| Formula | Symmetry | Case | expt. | Theory | Result |
|---|---|---|---|---|---|
| Ge1 Hf2 Si1 Ti1 | Cm | - | - | DFT-PBEsol | volume 17 Å³ per atom |
| V2TaNbO8 | Immm | (010) surface, 9.8 Å film | - | DFT-r2SCAN | electronic DOS in a window of about ±0.2 eV centered on the Fermi energy 0.294 states/eV per atom; spin polarisation in the vicinity of the Fermi level 98.80 %; maximum local spin moment 1.976 μB |
| (001)-oriented Co4 Mg1 Sn6 surface | I-42m | slab thickness = 4.7 Å | - | DFT-r2SCAN | surface energy γ 1.2 J/m2 |
| La1 N2 V1 | P31 | P_N, 1 out of 18 | - | r2SCAN+rVV10 | electronic DOS in a window of about ±0.4 eV centered on the Fermi energy 0.594 states/eV per atom |
| Co4 Ir3 Pt1 | P4mm | - | - | PET-OMat-S (machine-learned potential) | Hill shear modulus 120.2 GPa; Young's modulus E in the Hill approximation 306.6 GPa; elastic stiffness coefficient c11 421.5 GPa; elastic stiffness coefficient c12 109.6 GPa; elastic stiffness coefficient c13 175.0 GPa; elastic stiffness coefficient c33 297.4 GPa |
| chalcopyrite zinc germanium nitride | - | - | ZnGeN2 (Pna21): band gap 3.2 eV | DFT-HSE06 | theoretical E_gap 3.1 eV |
| Ca2 Cu1 Ge3 Pd2 | Pm | - | - | DFT-r2SCAN | electronic DOS in a window of about ±0.4 eV centered on the Fermi energy 0.511 states/eV per atom |
| Mg2 S1 Te3 Zn2 | Pm | As_S, 1 out of 4 | - | DFT-HSE06 | ΔE_sub 2.8 eV |